Simulation summary

At the r²SCAN level, Mg2BN2Cl (Pbca) (at a temperature of 600 K) shows a phonon frequency below which 50% of the heat is carried of 54 cm-1 and a phonon frequency below which 90% of the heat is carried of 334 cm-1.

According to r2SCAN+rVV10, KLaSiSe4 (P21) (at a temperature of 300 K) has a phonon frequency below which 50% of the heat is carried of 25 cm-1 and a phonon frequency below which 90% of the heat is carried of 133 cm-1.

At the r²SCAN level, β-TeO3 (at a temperature of 300 K) shows a phonon frequency below which 50% of the heat is carried of 107 cm-1 and a phonon frequency below which 90% of the heat is carried of 179 cm-1.

At the r²SCAN level, Hf(SeO3)2 (P21/c) (at a temperature of 300 K) shows a phonon frequency below which 50% of the heat is carried of 45 cm-1 and a phonon frequency below which 90% of the heat is carried of 184 cm-1.

According to r2SCAN+U, ZnCoO3 (C2/c) (at 300 K) has a phonon frequency below which 50% of the heat is carried of 58 cm-1 and a phonon frequency below which 90% of the heat is carried of 124 cm-1.

At the r²SCAN level, NaTiO(PO4) (P21/c) (at 300 K) shows a phonon frequency below which 50% of the heat is carried of 124 cm-1 and a phonon frequency below which 90% of the heat is carried of 691 cm-1.

At the r²SCAN level, TaMnFeGe (F-43m) (at a temperature of 300 K) shows a phonon frequency below which 50% of the heat is carried of 99 cm-1 and a phonon frequency below which 90% of the heat is carried of 229 cm-1.

At the r²SCAN level, Mn2GeSe4 (Pnma) (at 600 K) shows a phonon frequency below which 50% of the heat is carried of 37 cm-1 and a phonon frequency below which 90% of the heat is carried of 85 cm-1.

At the r2SCAN+U level, AlMoO3 (P21/m) (at 600 K) shows a phonon frequency below which 50% of the heat is carried of 79 cm-1 and a phonon frequency below which 90% of the heat is carried of 229 cm-1.

According to r²SCAN, clerite (MnSb2S4) (at a temperature of 300 K) has a phonon frequency below which 50% of the heat is carried of 35 cm-1 and a phonon frequency below which 90% of the heat is carried of 92 cm-1.

At the r2SCAN+rVV10 level, Sr2CaBiN (P4/mmm) (at a temperature of 600 K) shows a phonon frequency below which 50% of the heat is carried of 75 cm-1 and a phonon frequency below which 90% of the heat is carried of 307 cm-1.

According to r2SCAN+rVV10, Ba3AlS4Br (Pnma) (at 600 K) has a phonon frequency below which 50% of the heat is carried of 31 cm-1 and a phonon frequency below which 90% of the heat is carried of 89 cm-1.